Simulation summary

tetragonal SnZr₂ in I4/mmm, neutral v_Sn, 27-atom cell, Sn-rich
functional: LDA
remark: doubtful: it includes the strain energy of another functional's geometry
E_form: 3.28 eV

(100)-oriented tetragonal AtBaH surface in P4/nmm, 7.1 Å film
functional: mBEEF
remark: doubtful: it includes the strain energy of another functional's geometry
γ_surf: 0.32 J/m^2